Calculated properties

low-density a-InGaZnO4 (ρ = 5.24 g/cm³), O atom (bonded to 1 In, 1 Ga and 1 Zn; 2.96 Å from the defect) at an O vacancy (charge +2; the missing O was bonded to 3 In and 1 Zn; nearest metals In at 2.4 Å, In at 2.6 Å, Zn at 2.8 Å, In at 3.2 Å and Zn at 3.3 Å)
functional: r²SCAN
remark: not checked against measurements; a learned potential made the glass; includes a lasting rearrangement of the glass; without the cell's charged background, about 0.2 eV higher per unit of positive charge; with the core hole its sign may differ
initial-state O 1s core-level binding energy shift relative to the O average in the defect-free film: -0.34 eV
O 1s binding energy shift in the initial-state approximation, relative to the same atom without the defect: 0.02 eV